PET-OMAD-S (machine-learned potential) run on Zn2STe (space group #156), [1-100]–[11-20] shear strain: +1.12% finished: energy relative to the unstrained cell = 0.241 meV/atom, shear stress = 0.298 GPa
LAK run on Ru2LaP2 (space group #139) finished: density of states within about 0.2 eV of the Fermi level = 0.526 states/eV per atom
PBE run on Co6Lu3Si2 (space group #229) finished: calculated gap between filled and empty bands at the mesh's k-points, which can be wider than the band gap (0 if under 0.1 eV) = 0.00 eV
MACE-MPA-0+D3(BJ) (machine-learned potential) run on GaInSSe (space group #156), +1.2% isotropic strain within the (0001) plane finished: volume = 26.4 Å³/atom